Q: What does r²SCAN+rVV10 give for sodium zinc arsenate [P6₃]?
A: The net moment is 0.00 μB/atom.

Q: What does PBE give for Pt₃Ge on Ru(0001) at 150 °C and −2% strain?
A: The lowest exchange energy with the second layer is 0.95 eV, the M-CO stretch of atop CO is 462 cm⁻¹, the C-O stretch of atop CO is 2068 cm⁻¹, the desorption temperature is 303 K and the CO coverage is 0.21 ML.